Calculated properties

PBE gives tantala (Ta$_2$O$_5$) (C2/m) (-1.5% biaxial strain in the (001) plane) an electron effective mass m* of 0.45 m0. PBE predicts that sodium lanthanum titanate (NaLaTi$_2$O$_6$) (I-42m) (remark: doubtful) has an electron effective mass m* of 0.75 m0. PBE gives NaMnAs (P4/nmm) (-2.4% biaxial strain in the (110) plane) (remark: doubtful: the gap is so narrow that the bands may be inverted) an electron effective mass m* of 1.61 m0. PBE+rVV10L gives phosphorus pentaselenide (P$_2$Se$_5$) (Fdd2) (-2.4% biaxial strain in the (100) plane) an electron effective mass m* of 0.57 m0. GLLB-SC gives ScAl$_3$N$_4$ (Cm) an electron effective mass m* of 0.34 m0. PW91 gives Ga$_2$AlAs$_3$ (I-4m2) an electron effective mass m* of 0.04 m0. GLLB-SC gives sodium thioantimonate (Na$_3$SbS$_4$) (I-43m) an electron effective mass m* of 1.02 m0. PBE gives KAgTa$_2$O$_6$ (R32) (remark: doubtful) an electron effective mass m* of 0.45 m0. PBE predicts that W$_3$MoSe$_8$ (Imm2) (-2.25% biaxial strain in the (010) plane, other dimensions held) (remark: doubtful) has an electron effective mass m* of 0.40 m0. r2SCAN gives HfZr$_2$TiO$_8$ (Cmm2) (-4.5% biaxial strain in the (001) plane, other dimensions held) (remark: doubtful) an electron effective mass m* of 1.32 m0. Experiment gives unstrained SiC (phase not stated) an electron mass of 0.6 m_e (mean value). GFN1-xTB (tight binding) predicts that 21R-silicon carbide (R3m) (+0.8% biaxial strain in the (0001) plane) has an electron effective mass m* of 0.57 m0. LDA predicts that HfSn$_2$GeO$_8$ (Cmm2) (-1.5% uniaxial strain along [100]) has an electron effective mass m* of 0.29 m0. PBE predicts that Zr$_3$Si$_3$N$_8$ (Pm) has an electron effective mass m* of 0.94 m0. PBEsol predicts that yttrium orthoaluminate (YAlO$_3$) (I4/mcm) has an electron effective mass m* of 0.63 m0. LDA gives zinc metasilicate ilmenite an electron effective mass m* of 0.33 m0. PBE gives Y4PO4Cl (C2/m) an electron effective mass m* of 0.46 m0. mBJ gives Sn$_3$SiO$_8$ (R-3) (+1.6% biaxial strain in the (0001) plane) an electron effective mass m* of 0.24 m0. PW91 predicts that scandium aluminate (ScAlO$_3$) (P4/mbm) has an electron effective mass m* of 0.81 m0. PBEsol gives SrSc$_2$HfO$_6$ (Imm2) (+1.5% biaxial strain in the (001) plane) an electron effective mass m* of 1.36 m0. r2SCAN+rVV10 gives an isolated sheet of gallium telluride (GaTe) an electron effective mass m* of 0.28 m0. PBE+D3(BJ) predicts that W$_4$SSe$_7$ (Pm) (+3.6% shear strain between [010] and [001]) (remark: doubtful) has an electron effective mass m* of 0.46 m0. PBE+D3(BJ) gives demicheleite-(Br) (bismuth sulfobromide) an electron effective mass m* of 0.39 m0. When SnO2 (P42/mnm) is measured, the electron mass is 0.3 m_e (density-of-states). optB88-vdW gives α-PbO2-type SnO2 (Pbcn) an electron effective mass m* of 0.14 m0. LDA predicts that Mg3Zn2O5 (R-3m) (-1.5% biaxial strain in the (0001) plane) has an electron effective mass m* of 0.30 m0. PBEsol gives sulvanite-type copper tantalum selenide an electron effective mass m* of 1.07 m0. PBEsol predicts that In$_2$AlN$_3$ (P-3m1) (-1.2% uniaxial strain along [11-20]) has an electron effective mass m* of 0.14 m0. PBEsol gives TiSi$_2$O$_6$ (C2) (+0.8% uniaxial strain along [010]) (remark: doubtful) an electron effective mass m* of 5.33 m0. PBE gives InAlSb2 (Cm) (-2% uniaxial strain along [001]) an electron effective mass m* of 0.07 m0. RPBE gives BaB$_2$S$_4$ (Cc) (+2.4% biaxial strain in the (100) plane) an electron effective mass m* of 1.18 m0. PBEsol gives MgCdGeSiO$_6$ (R3) (+3% biaxial strain in the (0001) plane) an electron effective mass m* of 0.27 m0. PBE gives Zn2TiSnO6 (R3) an electron effective mass m* of 0.38 m0. WC gives Cd$_2$Sc$_2$InGaO$_8$ (C2/m) (-2% biaxial strain in the (010) plane) an electron effective mass m* of 0.25 m0.